Calculated properties

With DD-PBE0, we obtain for Hf2 S3 Se3 Zr1 (P3m1, trigonal) (at 2 GPa) a calculated direct band gap of 1.456 eV.